Compound	Symmetry	System	Theory	Result
AlBiFe2O6	#146	+3% uniaxial strain along [0001], other dimensions held	GGA-PBEsol	calculated band gap 0.46 eV
BeY3PS4	#215	-3% biaxial strain in the (001) plane	PBE0@PBE	calculated band gap 2.97 eV
LiTi3S6	#164	-	PBE+D3(BJ)	formation energy -1.51 eV/atom
ordered In0.5Al1.5O3	#8	-	r²SCAN	hole mass (harmonic mean over directions) 2.974 m_e